Measurements on SiO2 (amorphous) find an electron affinity of 0.9 eV (298 K). Calculations on the (110) face of beta-cristobalite silicon(IV) oxide (#122) (t_film = 10.7 Å) with PBE yield an electron affinity (EA) of 4.50 eV.
Calculations on the (101̄0) face of hexagonal MgLiP (#189) (t_film = 17.0 Å) with PBEsol yield an electron affinity (EA) of 3.51 eV.
Calculations on the (110) face of zinc-blende cadmium monoxide (t_film = 7.2 Å) with PBE yield an electron affinity (EA) of 5.03 eV.
With PW91, we obtain for the (112̄0) face of rhombohedral ordered In₀.₅Al₀.₅P₀.₅Sb₀.₅ (#160) (t_film = 10.8 Å) an electron affinity (EA) of 4.06 eV.